low-cristobalite SiO2(101) (single-silanol coverage: 4.9 nm⁻²), band of the bend of OH bonded to Si (mixed with the Si-O stretch of OH bonded to Si; motion of the slab's own bonds; one mode per cell) at the reacting site before the step O-SiMe3* + SiH2Cl2 → O-SiH2Cl* + SiMe3Cl (earlier: SiMe3(NMe2) binds at O-H and loses NMe2 as HNMe2), computational cell 1.6 nm² in area | PBEsol (remark: such values missed their lab check in r2SCAN+rVV10) | harmonic frequency: 988 cm⁻¹